First-principles data

At the r2SCAN ΔSCF on r2SCAN+rVV10 geometries level, a surface In atom (bonded to 4 O, and to Cl of the adsorbate; 1.2 Å below the adsorbate-free surface's top heavy atom) beside intact adsorbed ZrCl4 on clean amorphous InGaZnO4 (coverage = 0.86/nm2) (remark: its lab check passed, but had no case like this; one small patch, and a learned potential made the glass; its calibration, in a metal, may not carry over) shows an In 3d5/2 binding energy (referenced to the vacuum level of the adsorbate-free surface, calibrated to one measured line) of 450.67 eV.

According to r2SCAN ΔSCF on r2SCAN+rVV10 geometries, a surface In atom (bonded to 3 F and 3 O; 1.8 Å below the surface's top heavy atom) of fluorinated bixbyite In2O3(111) slab with 10.1 F atoms per nm² of surface (remark: its lab check passed, but had no case like this; one of several forms of this termination; its calibration, in a metal, may not carry over) has an In 3d5/2 XPS binding energy on the vacuum scale with single-line experimental calibration of 450.61 eV.